Crystal & Symmetry & System & Functional & Remark & Result \\
\hline
Al1 Ir1 & Pm-3m & freestanding 1.06-nm-thick (110)-oriented thin film, 5 monolayers & r2SCAN & - & relaxed interlayer distance between layers 1 and 2 from the top 2.135 angstrom; relaxed interlayer distance between layers 2 and 3 from the top 2.107 angstrom; relaxed interlayer distance between layers 3 and 4 from the top 2.107 angstrom \\
single Cu adatom at an A-type step on Cu(111) with 50% Sn in the edge row, at every other site & - & - & transition-state theory on RPBE with r2SCAN+rVV10's prefactor & the same calculation in r2SCAN+rVV10 missed its lab check on barriers; the adatom is metastable, as it's lower once it enters or rearranges the surface; the added element's arrangement is assumed & hopping rate per path for step descent at 25 °C 49000 s⁻¹; hopping rate per path for step descent at 100 °C 1.8e+06 s⁻¹; hopping rate per path for step descent at 250 °C 1.1e+08 s⁻¹; hopping rate per path for step descent at 400 °C 1e+09 s⁻¹ \\
amorphous InGaZnO4 (cooled at 270 K/ps) & - & In atom (bonded to 5 O; to 4 O without the defect; 2.67 Å from the defect) at interstitial H (charge +1; as a hydroxyl; nearest metals Zn at 2.6 Å, In at 2.6 Å, In at 2.7 Å, Ga at 3.4 Å and Ga at 3.4 Å) & r2SCAN & such values missed their lab check, which had only other elements; a learned potential made the glass & ¹¹⁵In NMR quadrupolar coupling parameter C_Q -301 MHz; EFG tensor asymmetry 0.23 \\
TiSi2 & Cmcm & P on Si's site, the 4c Si site whose nearest neighbor is Si at 2.38 Å & r2SCAN & - & ΔV_rel, 216-site supercell -1.1 Å3; minimum interatomic distance between the defect atom and Si 2.36 angstrom; Δr(P), displacement of the defect atom from the site centre 0.12 angstrom; Bader net charge of the phosphorus atom forming the defect -1.48 e \\
AlN(0001), with OH on three in four of the top Al atoms and H2O on the rest & - & band of the torsion of OH2 bonded to Al (mixed with the Al-O stretch of OH bonded to Al; bend of OH bonded to Al; one mode per cell), 1.0 nm² cell & rev-vdW-DF2 & the slab has an unscreened polarization field & vibrational frequency in the harmonic approximation 750 cm-1 \\
Mo_3 on clean tetragonal W2N(001) (β-Mo2N structure) & - & lowest-energy structure found, unreacted with the surface & RPBE & the same calculation in r2SCAN+rVV10 missed its lab check; rests on an intact structure that is metastable against reacting with the surface; the surface is metastable, as it has a lower form & Eb/n relative to isolated adatoms (positive = attractive) 0.46 eV; energy to remove one atom from the cluster as an isolated adatom 0.93 eV; E_form per atom (vs. bulk metal) 1.37 eV; energy released per atom on forming the adsorbed cluster from free gas-phase atoms (positive if exothermic) 4.28 eV \\
amorphous multicomponent oxide with In, Ga and Zn cations in a mole ratio of 1:1:2 & - & In atom (bonded to 5 O; 2.76 Å from the defect) at interstitial H (charge +1; as a hydroxyl; nearest metals Zn at 2.5 Å, Zn at 2.6 Å, In at 2.8 Å, Zn at 2.8 Å and Zn at 2.9 Å) & r2SCAN & such values missed their lab check, which had only other elements; a learned potential made the glass & ¹¹⁵In NMR quadrupolar coupling parameter C_Q -272 MHz; EFG tensor asymmetry 0.32 \\
gas-phase reaction Zr(allyl)(NMe2)3 → Zr(NMe2)3 + allyl & - & - & a collision-limit estimate on r2SCAN-D4//PBE0-D3(BJ) & not checked against measurements & upper bound on log10(k∞/s⁻¹) at 200 °C -8.1; upper bound on log10(k∞/s⁻¹) at 300 °C -3.4; upper bound on log10(k∞/s⁻¹) at 400 °C -0.1 \\
delta-Ni5Ga3 & - & r²SCAN geometry, c < a < b setting & LAK & - & product of bulk resistivity and electron mean free path for current along a, with constant mean free path 11.0 ×10⁻¹⁶ Ω m²; ρ₀λ product along b (constant mean free path approximation) 17.4 ×10⁻¹⁶ Ω m²; (ρ₀λ)_c, constant mean free path 12.7 ×10⁻¹⁶ Ω m²; ρ·λ (constant-MFP model, with ρ taken as 3/Tr σ) 13.2 ×10⁻¹⁶ Ω m² \\
bare Rh(111) & - & Cl atom (bonded to Al) of intact adsorbed AlCl3, coverage 1.01 per nm² & r2SCAN ΔSCF on r2SCAN+rVV10 geometries & its lab check passed, but had no case like this; at best metastable, as a reacted form is lower & Cl 2p3/2 core-electron binding energy (CEBE) from EF on a scale anchored to one measured line 198.12 eV \\
thin melt-and-quench SiO2 overlayer on the (110) surface of bcc W & - & 40×10¹⁴ atoms/cm² in the layer, 2-sample average, 114 Å² lateral cell & LAK + Boltzmann transport & the same calculation in r2SCAN missed its lab check; a learned potential made the layer & non-specularity 1 − p of electron scattering (0 if specular) 0.619; resistivity size-effect coefficient per surface, Δρ × t, thick-film limit, average over current directions 10.10 μΩ cm nm; one surface's contribution to (ρ − ρ0)d in a thick film with current along [001] 13.59 μΩ cm nm; one surface's contribution to (ρ − ρ0)d in a thick film with current along [1-10] 6.59 μΩ cm nm \\
HF + Ge(OH)(GeH3)2(SiH3) → GeF(OH)(GeH3)2 + SiH4 (in water) & - & 1 M in pure H2O, no dissociation, no explicit solvent waters & PBE0-D3(BJ)/SMD//B3LYP-D4 & checked against only a few measurements; the continuum hydrates HF too weakly & reaction Gibbs energy ΔrG at 25 °C -43.5 kJ mol⁻¹ \\